Simulation summary

amorphous indium-zinc oxide (5:1 In:Zn), In atom (neighbours O at 2.00, 2.05, 2.09 and 2.13 Å; nearest metal Zn at 3.16 Å; 3.96 Å from the defect) at interstitial H (charge +1; as a hydroxyl; nearest metals In at 2.6 Å, In at 2.7 Å, In at 2.8 Å, In at 2.9 Å and In at 3.1 Å) | HSE06 ΔSCF on r²SCAN geometries (remark: not checked against measurements; a learned potential made the glass; without the cell's charged background, about 0.2 eV higher per unit of positive charge) | core-level In 3d binding-energy shift (relative to its element's mean in the defect-free film) 0.15 eV
amorphous 4:1:1 indium-gallium-zinc oxide, In atom (neighbours O at 2.14, 2.16, 2.17, 2.22, 2.26 and 2.48 Å; nearest metal Zn at 3.18 Å), quenched structure 7, no defects | LAK ΔSCF on r²SCAN geometries (remark: not checked against measurements; a learned potential made the glass) | core-level In 3d binding-energy shift (relative to its element's mean in the defect-free film) 0.63 eV